Task: estimate the r2SCAN meta-GGA result for an O atom (neighbours Zn at 1.90 Å (which has 2 O), Zn at 1.99 Å (4 O), In at 2.21 Å (6 O); 2.29 Å from the defect) at an O vacancy holding one H (charge 0; as H on metal; the missing O was bonded to 1 In and 3 Zn; nearest metals Zn at 1.8 Å, Zn at 1.9 Å, In at 2.1 Å, Zn at 2.3 Å and Zn at 3.4 Å) in low-density amorphous structure of InGaZnO4 at 4.75 grams per cubic centimetre (remark: a learned potential made the glass; this form is never the stable one in HSE06).
Answer: N_s↑ − N_s↓ in the atom's PAW sphere 0.006 electrons and p-orbital spin population in the atom's PAW sphere 0.066 electrons